B at the (11-24)[1-100] symmetric tilt grain boundary in hcp Ru, 1.55 solute atoms per nm² by r2SCAN meta-GGA (remark: this method missed its lab check) -> most negative segregation energy among the sites, from the most stable site in bulk Ru (negative = attractive) -2.31 eV